DFT results

Crystal  Symmetry  Method  Formation energy [eV atom⁻¹]
Zr$_{2}$WTiSi$_{4}$  Pm  r2SCAN  -0.62
Ag$_{2}$SnH$_{6}$  Fm$\bar{3}$m  r2SCAN  0.76